Task: estimate the RPBE//r²SCAN+rVV10 result for initially bare amorphous-phase HfO2 with 5.0 × 10¹⁴ S atoms/cm² incorporated in place of O (periodic surface cell, 1.20 nm² in area) (remark: a rebuilt layer, which a real surface needn't reach; one patch of a glass that a learned potential made).
Answer: change in vacuum level on surface modification, aligned to the potential in the slab interior 0.94 eV

Q: What does RPBE + harmonic transition-state theory on rescaled r²SCAN geometries and vibrations give for N_i diffusion in Mo (Im-3m) (P_N2 = 1 bar, hypothetical dilute solution with compound formation suppressed) (remark: the same calculation in r2SCAN missed its lab check on diffusivities)?
A: The log10 permeability in atoms/(m·s) at 100 °C is -4.9, the log10 permeability in atoms/(m·s) at 400 °C is 5.3 and the log10 permeability in atoms/(m·s) at 800 °C is 10.1.

Task: estimate the optB88-vdW//r²SCAN+rVV10 result for the reaction MoCl5 → MoCl5* (between the inhibitors) at a full inhibitor layer of butanethiol (bound by BuSH → C4H9S* + ½ H2; 5.7 per nm²), less one molecule per cell, on clean ruthenium (0001) surface (1.57 nm² of surface per supercell) (remark: not checked against measurements; the inhibitors move aside, over an unknown barrier).
Answer: energy of the adsorbed products relative to the separated reactants -2.98 eV

Task: estimate the HSE06//r²SCAN+rVV10 result for HF-modified AlN(0001) (8.0 HF adsorbed per nm², top Al initially 75% NH2-capped and 25% NH3-capped) (periodic surface cell, 1.00 nm² in area) (remark: the polar slab has an unscreened field).
Answer: change in vacuum level on surface modification, aligned to the potential in the slab interior 0.92 eV

Q: What does transition-state theory on r²SCAN+rVV10 give for (dimethylamino)trimethylsilane adsorbed on amorphous TiO2 with 4.1×10¹⁴ OH/cm² (at a gas pressure of 10 Pa, in a 1.46 nm² simulation cell) (remark: not checked against measurements; one patch of a glass that a learned potential made)?
A: The log10 θ_eq of the intact molecule at 250 °C, neglecting reactions is -4.4.

Task: estimate the r²SCAN+rVV10//rev-vdW-DF2 result for solid-phase SiH3I (molecular crystal, space group P21/c, Z = 4 in the primitive cell) (remark: the same calculation in rev-vdW-DF2 missed its lab check on differences between like compounds; melting and decomposition are ignored).
Answer: log10 vapour pressure (Pa) at -100 °C 0.7, log10 vapour pressure (Pa) at -50 °C 3.5, log10 vapour pressure (Pa) at 0 °C 5.2, log10 vapour pressure (Pa) at 25 °C 5.8 and sublimation temperature at 1 Torr vapor pressure 196 K

Task: estimate the PBEsol + Boltzmann transport with a constant relaxation time result for V2La3N6 (I4/mmm) (crystal structure from r2SCAN) (remark: the same calculation in r2SCAN missed its lab check on Hall coefficients for a constant mean free path; so anisotropic that a polycrystal's value can lie far from the mean).
Answer: ordinary R_H at 295 K (H ∥ a, low-field limit, negative if electron-like) -6.06 ×10⁻¹⁰ m³/C, low-field ordinary R_H (295 K, H ∥ c) -8.77 ×10⁻¹⁰ m³/C and 295 K ordinary Hall coeff. (low field, avg. over directions, − for electrons, + for holes) -6.96 ×10⁻¹⁰ m³/C

Task: estimate the harmonic transition-state theory on RPBE//rev-vdW-DF2 result for the reaction Co(acac)3* → Co(acac)2* + acac* on Si-terminated CoSi2(111) (acac: acetylacetonate) (remark: DFT didn't follow the whole path).
Answer: base-10 logarithm of the per-site reverse rate constant in s⁻¹ at 300 °C and unit coverages 6.5 and common logarithm of the reaction probability per molecule striking the surface from the gas at 300 °C -21.7